{"compound": "lonsdaleite (C)", "system": "external pressure of 2 GPa", "lab value": "C (diamond, Fd-3m): hole mass 1.1 m_e (single crystal, effective mass from Hall data, natural p-type, Hall measurements)", "method": "LDA (VWN)", "hole mass (harmonic mean over directions) [m_e]": 0.463}